formula; space group; system; theory; largest In–ligand distance in the first coordination shell [Å]; average Poisson strain [%]
Au3InSb; P2/m; +1.5% uniaxial strain along [001]; PBEsol; 3.513; -0.599